Compound; Case; Method; Remark; Result
Si(100)-(2×1):Cl with Cl–Si–Si–Cl dimers; "C atom (in CH3; bonded to 3 H, and to Si of the surface) of reacted HfCp2Me2 (split into C11H13ClHf (with Cl from the slab, with no bond to the surface) and CH3 (on Si)), adsorbed at a surface density of 0.85 × 10¹⁴ per cm²"; HSE06 ΔSCF on r²SCAN+rVV10 geometries; "not checked against measurements; other products may be lower"; core-level C 1s binding-energy shift (relative to C bonded to 3 H and Hf in gaseous HfCp2Me2) 0.66 eV
product complex of the gas-phase silylation Ru(CH3)Cp(CO)2 + SiH4 → Ru(SiH3)(CH3)(CO)2 + CpH; singlet state; ωB97X-D3(BJ); -; "Ru–C distance (bond broken in the reaction) 2.16 Å; Mayer bond order for the ruthenium–carbon bond that undergoes cleavage in the reaction 2.19; H–Si distance (bond broken in the reaction) 5.42 Å; Mayer bond order for the hydrogen–silicon bond that undergoes cleavage in the reaction 0.00; distance between the Ru and Si atoms that become bonded in the reaction 2.43 Å; Mayer bond order (MBO) of the Ru–Si bond created during the reaction 0.77"